Calculated properties

r2SCAN gives KVO3·H2O (space group #33) an electron polaron level depth (E_CBM − ε_pol) of 1.46 eV, a stabilization energy due to electron self-trapping of 0.63 eV and an energy level below the CBM of an electron self-trapped on V of 1.46 eV.
r2SCAN predicts that TiCaLi2O4 (space group #152) has an electron polaron level depth (E_CBM − ε_pol) of 2.16 eV, a stabilization energy due to electron self-trapping of 0.77 eV and an energy level below the CBM of an electron self-trapped on Ti of 2.16 eV.
r2SCAN predicts that Nb4LaKO12 (space group #26) has an electron polaron level depth (E_CBM − ε_pol) of 0.71 eV and a stabilization energy due to electron self-trapping of 0.23 eV.
r2SCAN gives W2Ba3O9 (space group #167) an electron polaron level depth (E_CBM − ε_pol) of 1.97 eV and a stabilization energy due to electron self-trapping of 0.74 eV.